Computed values

With DD-PBE0, we obtain for interstitial H in amorphous In-Zn oxide (In:Zn = 1:2) (remark: a learned potential made the glass; not checked against measurements) a sample-to-sample spread (1σ) in the +1/-1 transition level, with each charge at its most stable site and only the hydride form at charge -1 of 0.09 eV.

Calculations on the gas-phase dissociative ionization e⁻ + SnMe(NMe2) → Sn(NMe2)⁺ + CH3 + 2 e⁻ with ωB97M-V//ωB97X-D3(BJ) (remark: not checked against measurements) yield a thermodynamic threshold energy at 0 K of 8.78 eV.

Calculations on Mo self-diffusion in bulk Mo with RPBE+D4 (remark: the same calculation in r2SCAN missed its lab check; its dispersion energy is unsure) yield a migration barrier of the Mo vacancy of 1.16 eV.

Calculations on interstitial Al in C (Fd-3m) (charge -1, no free-carrier scattering, 1e20 defects/cm³) with r2SCAN + T-matrix and Boltzmann transport (remark: this method missed its lab check on dopants that give free carriers) yield a κ_lat(200 K) of 1050 W/(m·K), a κ_lat(400 K) of 380 W/(m·K) and a κ_lat(600 K) of 306 W/(m·K).

With HSE06-D3//r2SCAN+rVV10, we obtain for HCl/Si(100)-(2×1) with OH and H on opposite ends of each dimer and every OH on the same side of the row (coverage 0.85 per nm², intact) (remark: not checked against measurements) a ΔE_ads (negative means binding) of -0.54 eV.

With HSE, we obtain for an As-on-Cd substitution (As_Cd) in zinc-blende cadmium sulfide (F-43m) a trap level E_t − E_v (3+/1+) of 0.39 eV and a trap depth E_c − E_t (3+/1+) of 1.71 eV.

With harmonic transition-state theory on r2SCAN+rVV10//rev-vdW-DF2, we obtain for conversion of surface-bound cyclo[C(CHCH3)CHCHCHCHCH] to cyclo[C(CHCH2)CHCHCHCHCH] by O adatoms, with OH* as co-product, on Ru(10-11) (remark: the same calculation in rev-vdW-DF2 missed its lab check on barriers) a lg(k_f/s⁻¹) at 200 °C, site-normalised, unit coverages of 0.3, a lg(k_f/s⁻¹) at 300 °C, site-normalised, unit coverages of 2.5, a lg(k_f/s⁻¹) at 400 °C, site-normalised, unit coverages of 4.0 and a log10 of the backward rate constant in site⁻¹ s⁻¹ at 300 °C and unit coverages of 1.9.

With r2SCAN+rVV10, we obtain for one H2 molecule in Si4O5N2 glass (at one cell's lowest site, centred 2.89 Å from the nearest atom of the undisturbed glass, closest contact H to O 2.73 Å, at rest) (remark: a learned potential made the glass) a net Bader charge on the molecule of 0.00 e, an intramolecular bond distance of 0.747 Å, a maximum atomic displacement of the glass of 0.04 Å and a strain energy E_strain of the host glass of 0.00 eV.

Calculations on an excess hydrogen atom in a-Ti37Al27C36 (in one cell, at the highest saddle of the easiest endless path, with nearby atoms Al 1.78, Ti 1.89, Ti 2.19 Å away, without zero-point energy) with RPBE on rescaled r2SCAN geometries (remark: not checked against measurements; for H in metallic glasses such barriers are mostly above the measured ones; a learned potential made the glass) yield a per-atom permeation barrier relative to gaseous H2 of 0.70 eV and an E_a for diffusion of 0.79 eV.

With r2SCAN+rVV10, we obtain for a slab model of the orthorhombic Pbcn ZrO2 (101) surface (free-standing, 8 cation layers) (indexed on a 5.0 × 5.6 × 5.2 Å cell, bare) (remark: not checked against measurements; the Pbcn crystal isn't quite a minimum; the film left that phase as it relaxed, and what it became depends on the search) a CN_eff (cation layer 1 from the surface, two-face average) of 5.5, a CN_eff (cation layer 2 from the surface, two-face average) of 6.3, a CN_eff (cation layer 3 from the surface, two-face average) of 6.0 and a CN_eff (cation layer 4 from the surface, two-face average) of 6.1.

Calculations on vacancy-mediated migration of Ge in cubic RuAl (ruthenium aluminide) (Pm-3m) (on Al's site, paired with a vacancy of Al) with PBEsol on r2SCAN geometries (remark: the same calculation in r2SCAN missed its lab check; a structure wasn't relaxed in its final electronic state; an upper bound; the vacancy wasn't relaxed in its final electronic state) yield an activation energy for diffusion with a frozen-in vacancy concentration of 3.11 eV.

With RPBE//rev-vdW-DF2, we obtain for conversion of surface-bound cyclo[C(CH2CH3)(O)CHCHCHCH] to cyclo[C(CH2CH3)(O)CHCCHCH] by O adatoms, with OH* as co-product, on Rh(211) (remark: a lower minimum lies just before the saddle) an E_act vs. separately adsorbed reactants of 1.12 eV.